First-principles data

Within r²SCAN, the Ca-Au-Mg compound Ca5Au4Mg (P4/mmm) ([001] axis strained uniaxially by +1.2%) is found to have a density of states within about 0.2 eV of the Fermi level of 0.662 states/eV per atom, an energy relative to the unstrained cell of 0.420 meV/atom and a uniaxial stress, positive in tension of 0.383 GPa. Within r²SCAN, the V-Co compound VCo (Pm-3m) is found to have a density of states within about 0.2 eV of the Fermi level of 0.518 states/eV per atom, a mean Fermi velocity of 3.109 10⁵ m/s, a spin polarisation near the Fermi level of 68.74 %, a largest spin moment on one atom of 1.546 μB and an orbital moment of the most magnetic element of 0.041 μB.